formula; case; theory; remark; shortest B–C bond length at the defect [Å]; net integrated spin magnetization [Bohr magnetons]
4H-silicon carbide; defect pair of boron replacing silicon and magnesium replacing silicon, polytype 4H, defect charge -1, local symmetry C1; r2SCAN; the ground state's spin is unsure; 1.672; 2